{"compound": "Fe2CoNiB4", "space_group": "Pm, #6", "method": "r²SCAN+rVV10", "remark": "doubtful", "total magnetic moment per atom [μB/atom]": 0.19}
{"compound": "Fe2Ni", "space_group": "I4/mmm, #139", "system": "at 1.5 GPa", "method": "DFT-PBE", "total magnetic moment per atom [μB/atom]": 1.88}
{"compound": "CaCo2Si3", "space_group": "P6/mmm, #191", "method": "DFT-PBE", "total magnetic moment per atom [μB/atom]": 0.00}
{"compound": "MnOBr", "system": "nanosheet", "method": "hybrid DFT (HSE06)", "total magnetic moment per atom [μB/atom]": 1.33}
{"compound": "C14 W2Co3Si", "method": "DFT-PBE", "total magnetic moment per atom [μB/atom]": 0.00}
{"compound": "CsCrP2Se7", "space_group": "C2", "method": "DFT (r2SCAN)", "total magnetic moment per atom [μB/atom]": 0.27}
{"compound": "cubic perovskite BFO", "method": "DFT-PBE", "total magnetic moment per atom [μB/atom]": 0.54, "experiment": "BiFeO3 (perovskite): saturation moment per atom = 0.01 μB (in a saturating field, 5 K, weak ferromagnetism of canted antiferromagnet, epitaxial film, SQUID magnetometry)"}
{"compound": "manganese orthotellurate (Mn3TeO6)", "space_group": "R3, #146", "method": "RPBE", "total magnetic moment per atom [μB/atom]": 0.50}
{"compound": "Fe6CoPt", "space_group": "P4/mmm", "system": "+3% biaxial strain in the (001) plane, other dimensions held", "method": "DFT-PBEsol", "total magnetic moment per atom [μB/atom]": 2.30}
{"compound": "Co2Ag3Cu", "space_group": "P2/m, #10", "system": "at 4.5 GPa", "method": "DFT-PBEsol", "total magnetic moment per atom [μB/atom]": 0.55}
{"compound": "L11 NiCu", "space_group": "R-3m, #166", "system": "(0001)-plane biaxial strain: +2%", "method": "DFT-PBEsol", "remark": "doubtful", "total magnetic moment per atom [μB/atom]": 0.05}
{"compound": "rutile vanadium dioxide", "space_group": "P42/mnm, #136", "system": "at 3 GPa", "method": "DFT-PBE", "total magnetic moment per atom [μB/atom]": 0.33}
{"compound": "Be3CoO4", "space_group": "Amm2", "method": "r²SCAN+rVV10", "remark": "not the ground state", "total magnetic moment per atom [μB/atom]": 0.38}
{"compound": "Co3Pt2Ni3", "space_group": "P-4m2", "system": "-1.6% biaxial strain in the (001) plane", "method": "rSCAN", "total magnetic moment per atom [μB/atom]": 1.13}
{"compound": "RuAu4", "space_group": "R-3m, #166", "system": "(0001)-plane biaxial strain: +1.5%", "method": "DFT-PBE", "total magnetic moment per atom [μB/atom]": 0.22}
{"compound": "cementite (Fe3C)", "space_group": "Pnma", "method": "DFT (r2SCAN)", "total magnetic moment per atom [μB/atom]": 1.75, "experiment": "saturation moment per atom = 1.2 μB (cementite, 291 K, average per Fe atom at 18 C)"}